Calculated properties

Q: What does HSE12 give for the (11-20) surface of InAl2BAs4 (R3m) (7.9 Å film)?
A: The computed lowest direct band-gap energy E_dir is 1.969 eV.

Q: What does DFT (LDA) give for BaAg2GeSe4 (I-42m)?
A: The electronic density of states near the Fermi level (within about 0.4 eV) is 0.042 states/eV per atom.

Task: estimate the DFT-r2SCAN result for Hf3Zr3MnSn2 (P-62m).
Answer: E_form -0.35 eV per atom

Task: estimate the r2SCAN+D4 result for a neutral In vacancy (next to 2 N) in In4NAs3 (Amm2) (32-atom cell).
Answer: electronic density of states near the Fermi level (within about 0.4 eV) 0.350 states/eV per atom